DFT results

- vanadyl arsenate (VO(AsO$_{4}$)) (space group Pnma), (101) slab, O-terminated, with V beneath, from the bulk band edges: r²SCAN ionization potential 8.6 eV
- C28H22CuN8O6 (space group P-1), (101) surface, ending in H (out of CuH6O2) over H (out of H2O), CH (out of C2H3), CN (out of C2N), N, C2H (out of C3H2), half a plane of C, CH, half a plane of C, N, CH (out of C3H2), C2N, C (out of C2N), CH2 (out of C2H3), C, CO, HO (out of H2O), CuH5O2 (out of CuH6O2) and H2O, from the bulk band edges: r²SCAN+rVV10 ionization potential 4.8 eV
- lithium phosphate (Li$_{3}$PO$_{4}$) (space group Pnma), (210) slab, Li-terminated, with O and Li beneath, from the bulk band edges: r²SCAN ionization potential 6.3 eV
- MgBeS$_{2}$ (space group I$\bar{4}$2d), (101) slab, terminated by half a plane of S, with Mg beneath, from the bulk band edges: HSE ionization potential 7.0 eV
- BiMnS$_{2}$Cl (space group Pnma), (001) slab, Mn-terminated, with S beneath, from the bulk band edges: r²SCAN ionization potential 6.3 eV
- CsSCN (space group Pnma), (100) surface, ending in S over CsC, from the bulk band edges: r²SCAN+rVV10 ionization potential 5.8 eV
- Bi$_{4}$CoAl$_{7}$O$_{18}$ (space group P2), (100) slab, Bi-terminated, with AlO$_{2}$ beneath, from the bulk band edges: HSE ionization potential 5.7 eV
- orthorhombic zinc silicon nitride (space group Pna2$_{1}$), (100) slab, N-terminated, with ZnSi, N and N beneath, from the bulk band edges: r²SCAN ionization potential 6.4 eV
- CaLaPS (space group R3m), (10-17) surface, ending in half a plane of S over La, from the bulk band edges: HSE ionization potential 4.7 eV
- Sr$_{6}$Sc$_{2}$Al$_{4}$O$_{15}$ (space group C2), (100) slab, O-terminated, with O and Al beneath, from the bulk band edges: r²SCAN ionization potential 6.7 eV
- BaGe2O5 (space group Cmce), (133) surface, ending in 2 O (out of Ba2O10) over Ba2O8 (out of Ba2O10) and 4 Ge, from the bulk band edges: r²SCAN ionization potential 7.0 eV
- CaB$_{3}$O$_{5}$(OH) (space group Pna2$_{1}$), (110) slab, H-terminated, with O and H beneath, from the bulk band edges: HSE ionization potential 8.2 eV
- Ca$_{5}$CoO$_{6}$ (space group C2/m), (131) slab, Ca$_{5}$CoO$_{6}$-terminated, with Ca$_{5}$CoO$_{6}$ beneath, from the bulk band edges: HSE ionization potential 4.6 eV
- Sr4Te3S (space group P2/c), (121) surface, ending in Sr over Sr2Te3S, from the bulk band edges: r²SCAN+rVV10 ionization potential 4.6 eV
- sodium iron trifluoride (NaFeF$_{3}$) (space group Cmcm), (130) slab, NaF-terminated, with 2 F beneath, from the bulk band edges: r²SCAN+U ionization potential 4.2 eV
- C$_{12}$H$_{12}$CdN$_{12}$ (space group P$\bar{1}$), (001) slab, terminated by H (out of CH), with N, C, H, C, NH, H, C, NH, C, H, H, C, NH, C, H, NH, C, H, C, N, N, CH and C beneath, from the bulk band edges: r²SCAN+rVV10 ionization potential 6.3 eV